Calculated properties

BaSnAs in P4/nmm was studied in r2SCAN+rVV10, where its calculated E_g^SOC equals 0.00 eV.
Within r2SCAN, RhY4Se2S in P2/m is found to have a small-sphere absorption in water over the 400–700 nm range of 15 μm²/μm³ and a small-sphere absorption in water over the 700–1350 nm range of 15 μm²/μm³.
AlGaAu3 in Pmmn was studied in r2SCAN, where its number of 3p electrons per aluminum atom in filled states equals 2.2 and its E_F-referenced center of mass of the occupied Al 3p partial DOS equals -4.28 eV.
Cu5SrP2 in Immm was studied in r2SCAN, where its cell volume per atom equals 15.0 Å³ per atom.
KNbBr6 in C2/c was studied in HSE06, where its calculated E_g (direct) equals 2.36 eV and its calculated E_g^SOC equals 2.22 eV.
Within r2SCAN, Rh6CaAs4 in P-6m2 is found to have a spectral reflectance R(λ) at 450 nm of 52 %, a spectral reflectance R(λ) at 550 nm of 51 %, a spectral reflectance R(λ) at 633 nm of 50 % and a spectral reflectance R(λ) at 650 nm of 50 %.
Within r2SCAN, ReSrBa2O6 in R-3 is found to have an electron eff. mass (ab plane) of 4.0 m0 and a m_e*[001] of 1.4 m0.
CaZrIr2 in P4/mmm was studied in r2SCAN, where its ρ × λ (worst axis) equals 17.5 ×10⁻¹⁶ Ω m².
Tl2PbO4 in Fd-3m was studied in r2SCAN, where its number of 6s electrons per thallium atom in filled states equals 0.8, its DOS-weighted average of E − E_VBM over occupied Tl 6s states equals -5.95 eV, its number of 6p electrons per thallium atom in filled states equals 0.8, its DOS-weighted average of E − E_VBM over occupied Tl 6p states equals -3.59 eV, its number of 6s electrons per lead atom in filled states equals 1.8 and its DOS-weighted average of E − E_VBM over occupied Pb 6s states equals -6.19 eV.
Sn4VMg in I4/mcm was studied in r2SCAN, where its main component V_zz of the EFG tensor at Mg equals -1.45 ×10²¹ V/m², its (V_xx − V_yy)/V_zz at the Mg site equals 0.00, its magnitude of the Mg quadrupole coupling constant equals 6.99 MHz, its max. NQR freq. (Mg) equals 2.10 MHz, its main component V_zz of the EFG tensor at V equals 0.59 ×10²¹ V/m² and its (V_xx − V_yy)/V_zz at the V site equals 0.00.
AgPdSr in Cmcm was studied in r2SCAN, where its ΔE_f equals -0.44 eV atom⁻¹.
Fe4ZrB in P6/mmm was studied in r2SCAN, where its ρ × λ (worst axis) equals 14.5 ×10⁻¹⁶ Ω m² and its spin polarization P of the electric current equals 33 %.
Within r2SCAN, ZnMoNbTi in P4mm is found to have a number of 3d electrons per zinc atom in filled states of 9.9 and an E_F-referenced center of mass of the occupied Zn 3d partial DOS of -7.16 eV.
Within r2SCAN, VNiK2S4 in Fddd is found to have an effective mass of electrons of 26.00 m0.
Within r2SCAN, the 119Sn Mössbauer effect in SnCa4S5 in I4/mmm is found to have a δ_IS (Sn, rel. to CaSnO3 or SnO2) of 3.91 mm/s, a quadrupole splitting ΔE_Q of Sn of -0.50 mm/s, a main component V_zz of the EFG tensor at Sn of 5.98 ×10²¹ V/m² and a (V_xx − V_yy)/V_zz at the Sn site of 0.00.
Within r2SCAN+rVV10 shifted to the HSE06 gap, C14H13ClO4 in P-1 is found to have a refractive index n at 52° from [100] (λ = 589 nm) of 1.63, a refractive index n at 46° from [100] (λ = 589 nm) of 1.77 and an index of refraction at 589 nm along a principal axis tilted 30° from b of 1.92.
Within r2SCAN, InPd2Mg3 in P4/mmm is found to have a real part of the relative permittivity at 633 nm of -22 and an imaginary part of the dielectric constant at a wavelength of 633 nm of 16.
Within GW (G₀W₀@r2SCAN), Ba2Fe3O8 in P-1 is found to have a calculated band gap of 1.95 eV.
In5Ir2Ca in Immm was studied in r2SCAN, where its real part of the relative permittivity at 633 nm equals -1.7 and its imaginary part of the dielectric constant at a wavelength of 633 nm equals 20.
CeLi2K2S4 in C2/m was studied in r2SCAN shifted to the HSE06 gap, where its long-wavelength index of refraction equals 2.15, its electronic contribution to the dielectric constant equals 4.62, its 589 nm refractive index equals 2.34, its Δn (long-wavelength limit) equals 0.139, its refractive-index anisotropy at 589 nm equals 0.230 and its photon energy at which the direct absorption coefficient reaches 1 μm⁻¹ equals 2.59 eV.
InRh2Te in P21/c was studied in r2SCAN, where its number of 4d electrons per rhodium atom in filled states equals 8.4, its E_F-referenced center of mass of the occupied Rh 4d partial DOS equals -2.46 eV, its number of 5s electrons per indium atom in filled states equals 1.2, its E_F-referenced center of mass of the occupied In 5s partial DOS equals -5.69 eV, its number of 5p electrons per indium atom in filled states equals 1.9 and its E_F-referenced center of mass of the occupied In 5p partial DOS equals -3.15 eV.
Zr3Ta3FeGa2 in P-62m was studied in r2SCAN, where its real part of the relative permittivity at 633 nm equals -1.8 and its imaginary part of the dielectric constant at a wavelength of 633 nm equals 18.
ZnRh4Ni in C2/m was studied in r2SCAN, where its density of states at the Fermi level equals 1.29 per eV per atom.
Within r2SCAN, Al5Ru6Ti in Cmmm is found to have a bulk modulus K of 223 GPa.